Simulation summary

* Hf$_{4}$NiSi (space group I422): r2SCAN mean Bader basin volume V$_{Bader}$ of Hf 17.7 Å³, mean Bader basin volume V$_{Bader}$ of Ni 17.8 Å³, mean Bader basin volume V$_{Bader}$ of Si 20.9 Å³
* Zr2Rh5AlB2 (space group P4/mbm): r2SCAN mean Bader basin volume V$_{Bader}$ of Zr 12.4 Å³, mean Bader basin volume V$_{Bader}$ of Rh 17.5 Å³, mean Bader basin volume V$_{Bader}$ of Al 6.7 Å³, mean Bader basin volume V$_{Bader}$ of B 7.7 Å³
* Cs2KZrCl6 (space group Fm-3m): r²SCAN+rVV10 mean Bader basin volume V$_{Bader}$ of Cs 41.3 Å³, mean Bader basin volume V$_{Bader}$ of K 18.6 Å³, mean Bader basin volume V$_{Bader}$ of Zr 13.7 Å³, mean Bader basin volume V$_{Bader}$ of Cl 34.7 Å³
* ScPd$_{2}$In$_{2}$ (space group P$\bar{3}$m1): r2SCAN mean Bader basin volume V$_{Bader}$ of Sc 11.5 Å³, mean Bader basin volume V$_{Bader}$ of Pd 22.3 Å³, mean Bader basin volume V$_{Bader}$ of In 21.7 Å³
* orthorhombic CaYCuSeS2 (space group #63): r2SCAN mean Bader basin volume V$_{Bader}$ of Ca 14.1 Å³, mean Bader basin volume V$_{Bader}$ of Y 14.3 Å³, mean Bader basin volume V$_{Bader}$ of Cu 13.5 Å³, mean Bader basin volume V$_{Bader}$ of Se 30.6 Å³, mean Bader basin volume V$_{Bader}$ of S 29.4 Å³
* V$_{15}$Al (space group Pm$\bar{3}$m): r2SCAN mean Bader basin volume V$_{Bader}$ of V 13.4 Å³, mean Bader basin volume V$_{Bader}$ of Al 15.9 Å³
* TlNdP$_{2}$S$_{7}$ (space group P2$_{1}$/c): r²SCAN+rVV10 mean Bader basin volume V$_{Bader}$ of Tl 30.9 Å³, mean Bader basin volume V$_{Bader}$ of Nd 18.8 Å³, mean Bader basin volume V$_{Bader}$ of P 10.0 Å³, mean Bader basin volume V$_{Bader}$ of S 28.1 Å³
* SrIrPtAl$_{5}$ (space group Imm2): r2SCAN mean Bader basin volume V$_{Bader}$ of Sr 19.0 Å³, mean Bader basin volume V$_{Bader}$ of Ir 40.7 Å³, mean Bader basin volume V$_{Bader}$ of Pt 39.0 Å³, mean Bader basin volume V$_{Bader}$ of Al 10.7 Å³